DFT results

| Crystal | Symmetry | System | Method | Remark | Result |
|---|---|---|---|---|---|
| InGaZnO4 | P2/m | Ga on Zn's site next to a vacancy of O, with its cations ordered, on the O site with 3 In + 1 Zn neighbours at a mean 2.12 Å, net spin 0 μB at charge +3 and 1 μB at charge +2 | HSE06 | one charge is never the lowest (negative U); the pair isn't bound at some charges; from an extrapolated curve; such values missed their lab check | relaxation energy (charge +2, from the geometry of charge +3) 0.78 eV; Huang Rhys factor (charge +2, from the geometry of charge +3) 30 |
| m-HfO2 | - | H at an interstitial site adjacent to F at an interstitial site, net spin moment: 0 μB for charge 0, 1 μB for charge -1 | HISS | one charge is never the lowest (negative U); such values missed their lab check | relaxation energy (charge 0, from the geometry of charge -1) 1.10 eV; Huang Rhys factor (charge 0, from the geometry of charge -1) 28; effective phonon energy (charge 0, along the 0/-1 configuration coordinate) 33 meV; effective phonon energy (charge -1, along the 0/-1 configuration coordinate) 29 meV |
| Si | - | As at an interstitial site, net spin moment: 0 μB for charge +3, 1 μB for charge +2 | HSE06 | the same atoms are lower as another defect; it has rearranged away from the named sites; one charge is never the lowest (negative U); such values missed their lab check | relaxation energy (charge +3, from the geometry of charge +2) 0.99 eV; relaxation energy (charge +2, from the geometry of charge +3) 0.07 eV |
| beta-Si3N4 | P63/m, no. 176 | Fe at an interstitial site, total spin moment of 2 μB in the 0 charge state and 3 μB in the -1 charge state, with a metastable structure in the -1 charge state | r2SCAN | such values missed their lab check | relaxation energy (charge 0, from the geometry of charge -1) 1.94 eV; Huang Rhys factor (charge 0, from the geometry of charge -1) 51; effective phonon energy (charge 0, along the 0/-1 configuration coordinate) 35 meV; effective phonon energy (charge -1, along the 0/-1 configuration coordinate) 37 meV; emission width at 0 K (hole capture at charge -1) 0.55 eV |
| alpha-quartz SiO2 | - | As-on-O substitution, net spin moment: 1 μB for charge 0, 0 μB for charge -1 | DD-r²SCAN | a lower state was found; such values missed their lab check | relaxation energy (charge 0, from the geometry of charge -1) 0.99 eV; Huang Rhys factor (charge 0, from the geometry of charge -1) 18; effective phonon energy (charge 0, along the 0/-1 configuration coordinate) 42 meV; relaxation energy (charge -1, from the geometry of charge 0) 0.99 eV; Huang Rhys factor (charge -1, from the geometry of charge 0) 18; effective phonon energy (charge -1, along the 0/-1 configuration coordinate) 43 meV |